compound & symmetry & theory & magnetic moment [μB per atom] \\
\hline
Ti3MgO6 & R-3, #148 & r2SCAN+U & 0.00 \\